Task: estimate the HSE06 hybrid DFT result for Li2CdGeTe4 (space group I-42m, No. 121).
Answer: calculated direct gap Eg^dir 1.58 eV

Q: What does HSE06 hybrid DFT give for Cu2Al2Te3Se (space group C2)?
A: The calculated direct gap Eg^dir is 2.03 eV.